First-principles data

With r2SCAN+rVV10, we obtain for elpasolite Cs2NaLaBr6 (Fm-3m) a compression modulus of 19 GPa.
With r2SCAN+U, we obtain for Ag2CuFeF7 (C2/c) a compression modulus of 72 GPa.